First-principles data

lone Si ad-atom directly on NiAl(110), with no layer in between | transition-state theory on RPBE with r2SCAN+rVV10's prefactor (remark: the same calculation in r2SCAN+rVV10 missed its lab check on barriers) | adatom hop rate per path along the easy diffusion direction at 25 °C: 93000 s⁻¹ | adatom hop rate per path along the easy diffusion direction at 100 °C: 3.6e+06 s⁻¹ | adatom hop rate per path along the easy diffusion direction at 250 °C: 2.3e+08 s⁻¹ | adatom hop rate per path along the easy diffusion direction at 400 °C: 2.3e+09 s⁻¹
a single P adatom on Al(110) | transition-state theory on r2SCAN+rVV10 (remark: this method missed its lab check on barriers) | adatom hop rate per path along the easy diffusion direction at 25 °C: 6.2 s⁻¹ | adatom hop rate per path along the easy diffusion direction at 100 °C: 1200 s⁻¹ | adatom hop rate per path along the easy diffusion direction at 250 °C: 510000 s⁻¹ | adatom hop rate per path along the easy diffusion direction at 400 °C: 1.4e+07 s⁻¹
Al on Ga's site with added H near the interface of amorphous SiO2 on β-Ga2O3(-201), 2.5 Å from interface 1 on the β-Ga2O3 side | TASK (remark: one site in one model; one charge is only metastable; its depth differs with its charge; the same calculation in HSE06 missed its lab check) | E(+2/+1) − E_V(β-Ga2O3): -0.68 eV
In-Ga-Zn oxide (amorphous, 4:1:1 metal atomic ratio), O atom (bonded to 2 In and 1 Ga; 3.35 Å from the defect) at an O vacancy (charge 0; the missing O was bonded to 4 In; nearest metals In at 1.6 Å, In at 1.9 Å, In at 2.0 Å, In at 2.7 Å and In at 3.6 Å) | HSE06 on r2SCAN geometries (remark: such values missed their lab check; a learned potential made the glass) | C_Q (e²qQ/h) of ¹⁷O: 6.13 MHz
hydroxyl-covered wurtzite-type ZnO(0001) bearing 5.6 bridge-bonded OH groups per square nanometer, surface Zn atom (bonded to 3 O, and to O of the adsorbate; 1.4 Å below the adsorbate-free surface's top heavy atom) beside the adsorbed product of the step O-InEt2* + H2O → O-InEt(OH)* + C2H6 (earlier: InEt3 binds at O-H and loses Et as C2H6), areal coverage of 0.92 per square nanometer | r2SCAN ΔSCF on r2SCAN+rVV10 geometries (remark: its lab check passed, but had no case like this; the slab has an unscreened polarization field; the slab's own field lowers the top's lines by roughly 0.2 eV against the substrate's; its calibration, in a metal, may not carry over; the product may have lower forms) | Zn 2p3/2 BE (vs. E_vac of the adsorbate-free surface, one-point calibration to experiment): 1023.99 eV
cubic InAs (indium arsenide) in F-43m, cubic, under uniaxial tension along [211], all other stress components relaxed | DFT-PBEsol | σ_true at 25% tensile strain: 9.68 GPa
conversion of surface-bound cyclo[CCH2CHCHCCH2CHCH] to cyclo[CCH2CHCHCCHCHCH] by O adatoms, with OH* as co-product, on Rh(100) | rev-vdW-DF2 (remark: a lower path, on which other bonds change too, may exist) | length of the breaking C-H bond in the transition state: 1.42 Å | TS H···O distance (bond formation): 1.20 Å | modulus of the imaginary harmonic frequency of the transition structure on a rigid slab: 1352 cm-1 | net QTAIM charge on the adsorbate in the transition state: -1.01 e | zero-point vibrational energy correction to the forward reaction barrier: -0.14 eV
monoclinic BiSbTe3 in P2/m, monoclinic, point defect Co_Sb, ordered compound, μ_i set to the pure elements | rev-vdW-DF2 with HSE06 band edges (remark: an unsure finite-size correction; not checked against measurements) | defect formation enthalpy with the Fermi energy at midgap: 1.07 eV | defect charge state q (E_F at midgap): 0.00 e